SrZn5 (P6/mmm, hexagonal) by r2SCAN meta-GGA -> spectral extent of optical hyperbolicity 0.00 eV, average interband ε₂ between 800 and 2500 nm 25
C7H4CoO2S (C2/c) by r2SCAN+rVV10 -> mean Bader atomic volume of cobalt 10.8 Å³, mean Bader atomic volume of hydrogen 7.2 Å³, mean Bader atomic volume of carbon 10.2 Å³, mean Bader atomic volume of oxygen 13.9 Å³, mean Bader atomic volume of sulfur 24.0 Å³
C12H12Cl3FN4O3S (P1, triclinic) by r2SCAN+rVV10 -> n(N 2p) per atom summed over filled states 3.9, VBM-referenced center of mass of the occupied N 2p partial DOS -5.24 eV, n(S 3p) per atom summed over filled states 1.3, VBM-referenced center of mass of the occupied S 3p partial DOS -6.15 eV, n(Cl 3p) per atom summed over filled states 5.0, VBM-referenced center of mass of the occupied Cl 3p partial DOS -2.99 eV
CrPd4Au (C2/m, monoclinic) by r2SCAN meta-GGA -> slope of ln(magnetic moment) vs. ln(volume) 0.54, bulk modulus B 166 GPa
C13H14ClN3O3 (P-1, triclinic) by r2SCAN+rVV10 -> atomic volume 9.7 Å^3/atom
Sc7SnS5 (Cmcm) by r2SCAN meta-GGA -> N(EF) with SOC 0.74 per eV per atom
MgRuSi (I4mm) by r2SCAN meta-GGA -> absorption cross section per unit volume of a small sphere in water from 400 to 700 nm 8.5 μm²/μm³, absorption cross section per unit volume of a small sphere in water from 700 to 1350 nm 1.5 μm²/μm³
Hf6ZnSe2 (P-62m, hexagonal) by r2SCAN meta-GGA -> ε2^inter(3 eV) 15, ε2^inter(5 eV) 8.3